Computed values

SOGGA predicts that Ba<sub>2</sub>Cu<sub>2</sub>HfSe<sub>5</sub> (C2/m) has an enthalpy of formation of -1.3 eV/atom.